First-principles data

We ran r²SCAN on CrGeO2 (space group R-3m) and found that its ΔEf is -1.71 eV/atom.
When Ti4InPb (space group #12) (periodic 2/2 multilayer) is calculated with r²SCAN, the ΔEf is -0.16 eV/atom.
When SbTeSe (space group C2/m) is calculated with PET-MAD-S 1.6 (machine-learned potential), the ΔEf is -0.19 eV/atom.
We ran rev-vdW-DF2 on Ta2SnMoS6Se2 (space group #6) (periodic 1/1 multilayer) and found that its ΔEf is -0.76 eV/atom.